Bi$_{2}$O$_{6}$Sr (P$\bar{3}$1m) by DD-r²SCANH with spin-orbit coupling -> calculated VBM–CBM gap 3.76 eV; vs measured: optical gap = 2.0 eV (diffuse reflectance)
BaC2O4·H2O (C2/m) by HSE06 hybrid DFT -> calculated VBM–CBM gap 4.92 eV